Na2Cu2ZrS4 in C2/m, (001) surface, 6.5 Å film by DFT-HSE06 → surface energy 0.30 J/m²
intermetallic BaFeAl3 in Pm-3m, Os-for-Fe substitution, substituted fraction x = 1/7 by r²SCAN+rVV10 → density of states within about 0.4 eV of the Fermi level 0.356 states/eV per atom